According to r²SCAN+rVV10, triclinic Bi3 Sb6 Sn1 (P1) has a formation energy of 0.0 eV/atom. According to r²SCAN, monoclinic Cl1 H1 P2 Pt2 S2 (Pc) has a formation energy of -0.6 eV/atom. According to r²SCAN, rhombohedral In1 Se4 Ta2 (R-3m) has a formation energy of -0.8 eV/atom. According to r²SCAN, tetragonal Sn1 Ti1 Zn2 (P4/mmm) has a formation energy of -0.2 eV/atom. At the rev-vdW-DF2 level, orthorhombic Br1 H2 Hg1 N1 (Pmma) shows a formation energy of -0.3 eV/atom. According to r²SCAN+U, triclinic Cu2 Ge1 Na4 O8 Ti1 (P-1) has a formation energy of -1.9 eV/atom. According to r²SCAN, orthorhombic Mg1 Ni1 Si1 (Pnma) has a formation energy of -0.4 eV/atom. According to r²SCAN, AgMg2InS4 (Cm) has a formation energy of -1.1 eV/atom.